[r²SCAN] ordered CoSi0.5Ge0.5 (space group Cm): formation energy from the elements = -0.21 eV/atom